Computed values

short-circuited TiN(111)/Hf₀.₅Zr₀.₅O₂(001)/TiN(111) capacitor with a polar Pca2_1 film and N-terminated electrodes, 8 cation planes thick, ordered alloy, rock-salt TiN strained to fit the film, abrupt single-domain model, polarization counted from cubic fluorite, with 1/2 O added for each outermost cation at its top interface, polarized away from the top interface, at the interface that the polarization points away from / r²SCAN+rVV10 (remark: not checked against measurements; an electrode reconstructed) / distance along the interface normal from the film's last cations to the 1st electrode layer 3.86 angstrom / intralayer buckling of the electrode's 1st layer 1.06 angstrom / net charge of the nearer electrode half by Bader partitioning, normalised to interface area 5.69 e/nm² / mean O Bader charge (outermost O sites of the film) -1.24 e / greatest out-of-plane protrusion of the film's O atoms past its interfacial cation layer 1.77 angstrom